compound & system & functional & remark & mean effective coordination number of Dy & mean bond length of Dy [Å] & mean Bader charge of Dy [e] & shortest distance from Dy to Dy [Å] & shortest distance from Dy to O vacancy [Å] & mean change in the bond vectors far from the dopants [Å] \\
\hline
unsupported 6-cation-layer Hf0.5Zr0.5O2 (101) slab cleaved from the tetragonal P42/nmc phase & indexed on a 3.6 × 3.6 × 5.2 Å cell, Hf and Zr in alternate planes, bare, doped with 2 Dy for Hf and 1 O vacancy per 45 Å² cell, dopants in the outermost cation layer & r2SCAN+rVV10 & not checked against measurements; the doped film is only metastable & 6.5 & 2.337 & 2.14 & 3.51 & 4.06 & 0.02 \\